YAl3N4 [Cm], Be on Al's site, an ordered alloy, on the 2a site with 4 N neighbours at a mean 1.92 Å | DD-RSH-CAM (remark: this charge state isn't settled) | shortest Be–N bond length, q = +3 1.63 Å | displacement of Be from the lattice site in charge state +3 0.44 Å | shortest Be–N bond length, q = +2 1.65 Å | displacement of Be from the lattice site in charge state +2 0.36 Å | shortest Be–N bond length, q = 0 1.65 Å | displacement of Be from the lattice site in charge state 0 1.04 Å